Computed values

HSE06 run on La2CdS2I4 (R-3m) finished: computed minimum direct energy gap = 2.93 eV
PBE run on half-Heusler MnRhSb finished: D_calc = 8.18 g/cc, energy relative to competing phases = 85 meV/atom, E_coh per atom = 4.34 eV per atom, total density of states (TDOS) at E_F = 0.65 per eV per atom
r2SCAN+rVV10 run on TiBe13 (Fm-3c) finished: ΔH_f = -0.12 eV per atom
r2SCAN+U run on La4Co2O9 (P2) finished: ΔH_f = -2.88 eV per atom